wurtzite BeTe (P63mc)
functional: PBEsol
GH: 40.50 GPa
Hill-averaged Young's modulus: 99.22 GPa
second-order elastic constant C11: 119.0 GPa
second-order elastic constant C12: 35.63 GPa
second-order elastic constant C13: 23.34 GPa